Cu2MgSnS4 (Pm) by r2SCAN -> net magnetization 0.0 μB/atom